Crystal  Case  Method  Average distance between the defect N atom and 2 neighboring O atoms [Å]
baddeleyite-type hafnium dioxide  complex formed by a barium dopant on a hafnium site and a nitrogen dopant on an oxygen site, q = +3, 3-coordinate O site, point group C1  HSE06 at r²SCAN's lattice  1.243